DFT results

r2SCAN meta-GGA run on Al3PtIr2Zr3 (space group No. 189) finished: per-atom electron population of the occupied Zr(4d) states = 3.0, DOS-weighted average of E − E_F over occupied Zr 4d states = -2.76 eV, per-atom electron population of the occupied Ir(5d) states = 8.0, DOS-weighted average of E − E_F over occupied Ir 5d states = -3.23 eV, per-atom electron population of the occupied Pt(5d) states = 9.0, DOS-weighted average of E − E_F over occupied Pt 5d states = -4.40 eV
r2SCAN meta-GGA run on La2Mg3Zn3Ge3 (space group P-62m) finished: per-atom electron population of the occupied La(5d) states = 2.5, DOS-weighted average of E − E_F over occupied La 5d states = -2.54 eV, per-atom electron population of the occupied La(4f) states = 0.2, DOS-weighted average of E − E_F over occupied La 4f states = -1.75 eV, per-atom electron population of the occupied Zn(3d) states = 10, DOS-weighted average of E − E_F over occupied Zn 3d states = -7.88 eV
r2SCAN+rVV10 run on C2H6N8O3Pb (space group No. 14) finished: principal component of the electric field gradient at the lead site = -8.11 ×10²¹ V/m², Pb quadrupolar asymmetry parameter η_Q = 0.86
r2SCAN meta-GGA run on InAu5 (space group No. 155) finished: bare intraband plasma frequency ħω_p = 7.73 eV, smallest principal Drude plasma energy ħω_p = 7.58 eV, −ε′/ε″ (633 nm) = 2.4, solar energy absorption of an opaque layer = 21 %, visible light transmittance of a 10 nm film = 43 %, width of the hyperbolic frequency range = 0.00 eV
r2SCAN meta-GGA run on Ga6NiMgCa2 (space group No. 164) finished: 11 component of the elastic stiffness tensor in Voigt notation = 122 GPa, 12 component of the elastic stiffness tensor in Voigt notation = 49.4 GPa, 13 component of the elastic stiffness tensor in Voigt notation = 31.1 GPa, 33 component of the elastic stiffness tensor in Voigt notation = 106 GPa, 44 component of the elastic stiffness tensor in Voigt notation = 28.9 GPa, 14 component of the elastic stiffness tensor in Voigt notation = -14.2 GPa
r2SCAN meta-GGA run on YNi4Sn6 (space group I-42m) finished: interband ε_2 averaged over 800–2500 nm = 38
r2SCAN+U run on Mn4SrO8 (space group No. 166) finished: mean atomic volume = 13.7 Å³ per atom
r2SCAN meta-GGA run on HoB6 (space group No. 221) finished: volume-specific absorption cross-section σ_abs/V of a small sphere in H₂O (400–700 nm) = 13 μm²/μm³, volume-specific absorption cross-section σ_abs/V of a small sphere in H₂O (700–1350 nm) = 24 μm²/μm³
r2SCAN meta-GGA run on Zr4HfO (space group No. 15) finished: mean atomic volume = 19.7 Å³ per atom
r2SCAN meta-GGA run on GdCu2ScO4 (space group P-3m1) finished: convex hull distance ΔE_hull = 85 meV per atom, E_coh per atom = 5.88 eV per atom, density = 5.67 g/cc
r2SCAN+rVV10 run on C18H30N12NiO8S6 (space group No. 2) finished: per-atom electron population of the occupied Ni(3d) states = 8.7, centre of gravity of the occupied Ni 3d states with respect to the top of the valence band = -1.18 eV, per-atom electron population of the occupied C(2p) states = 2.6, centre of gravity of the occupied C 2p states with respect to the top of the valence band = -5.36 eV, per-atom electron population of the occupied O(2p) states = 4.9, centre of gravity of the occupied O 2p states with respect to the top of the valence band = -4.23 eV
r2SCAN+rVV10 shifted to the HSE06 gap run on C11H10ClN3O (space group No. 2) finished: refractive index n (λ → ∞) = 1.80, ion-clamped dielectric constant = 3.24, refractive index n (λ = 589 nm) = 1.85, zero-frequency electronic birefringence Δn(0) = 0.446, Δn(589 nm) = 0.511, Abbe number (ν_d) = 21
r2SCAN meta-GGA run on Y2DyLi3S6 (space group No. 12) finished: conduction-band density-of-states effective mass = 1.2 m0, effective conduction band density of states (300 K) = 3.4e+19 cm⁻³, splitting between the lowest and second-lowest conduction bands = 0.61 eV, m_h* = 0.97 m0, hole density-of-states effective mass = 2.7 m0, effective density of states for holes at room temperature = 1.1e+20 cm⁻³
r2SCAN meta-GGA run on MnW4 (space group No. 87) finished: closest W–W contact distance = 2.67 Å, NN W–Mn separation = 2.72 Å
r2SCAN meta-GGA run on CaIr2GaP (space group P4/nmm), 193Ir Mössbauer spectrum finished: average isomer shift relative to Ir metal = 0.21 mm/s
r2SCAN+U run on NaNi(SO4)F (space group C2/c) finished: mean atoms-in-molecules (AIM) charge on Na = 0.91 e, mean atoms-in-molecules (AIM) charge on Ni = 1.48 e, mean atoms-in-molecules (AIM) charge on S = 4.08 e, mean atoms-in-molecules (AIM) charge on O = -1.42 e, mean atoms-in-molecules (AIM) charge on F = -0.77 e
r2SCAN meta-GGA run on TiMn3P2 (space group C2/m) finished: ħω_p = 1.85 eV, √⟨v_F²⟩ = 1.98 ×10⁵ m/s, bulk resistivity × electron mean free path = 30.9 ×10⁻¹⁶ Ω m², smallest intraband plasma frequency = 1.61 eV, plasma frequency along the direction where it is highest = 2.19 eV, ρ × λ (best axis) = 22.7 ×10⁻¹⁶ Ω m²
r2SCAN meta-GGA run on MnNa2GeS4 (space group No. 82) finished: CBM effective mass = 2.60 m0
r2SCAN meta-GGA run on Zn2IrMn (space group No. 225) finished: ε′(633 nm) = 0.16, optical dielectric constant (imaginary part, 633 nm) = 21
HSE06 hybrid DFT run on GaC5NH5I3 (space group No. 2) finished: theoretical minimum direct band gap = 3.87 eV, theoretical E_g (with SOC) = 3.66 eV, theoretical direct gap E_g,dir with spin-orbit coupling included = 3.68 eV
r2SCAN+rVV10 run on PbTl2S2 (space group No. 164) finished: ε_2^inter(3 eV) = 15, ε_2^inter(5 eV) = 8.3
r2SCAN+rVV10 run on Rb4Au2IBr (space group P2/m) finished: conduction-band density-of-states effective mass = 0.83 m0, effective conduction band density of states (300 K) = 1.9e+19 cm⁻³, splitting between the lowest and second-lowest conduction bands = 0.04 eV, m_h* = 5.6 m0, hole density-of-states effective mass = 5.9 m0, effective density of states for holes at room temperature = 3.6e+20 cm⁻³
r2SCAN meta-GGA run on Hf2MnAl3 (space group P63/mmc) finished: shear elastic modulus = 101 GPa, elastic modulus = 236 GPa, Poisson coefficient = 0.17, density = 8.05 g/cc, bulk modulus B = 121 GPa, universal elastic anisotropy index = 0.01
r2SCAN meta-GGA run on YBiRu2O7 (space group Imma) finished: E_coh per atom = 5.37 eV per atom, density = 7.56 g/cc, ΔH_f (incl. SOC) = -1.796 eV per atom